Simulation summary

IrNi₃V (Cm), 193Ir Mössbauer spectrum by r2SCAN meta-GGA → isomer shift (IS) at the Ir site relative to Ir metal 1.43 mm/s